1. Pb2MgSe3 (space group Immm), +3% biaxial strain in the (001) plane: r2SCAN meta-GGA orientationally averaged effective hole mass (harmonic average) 0.230 m₀, strain energy per atom 14.24 meV per atom, avg. in-plane stress (+ = tension) 2.777 GPa
2. Pt2SSe5Ta (space group P3m1, #156): DFT-LDA calculated E_gap 0.0 eV
3. MnAl (space group Pm-3m): r2SCAN-L magnetic moment per atom 1.0 μB/atom
4. CdO7Si2Ti (space group C2, #5), on the lattice of CdZrSi2O7: M08-SO lowest photon energy hν with α ≥ 10 μm⁻¹ 7.800 eV, reflectance R at λ = 589 nm 6.676 %, n(589 nm) 1.697, k at 589 nm 0.000, n(193 nm) 1.915, k at 193 nm 0.000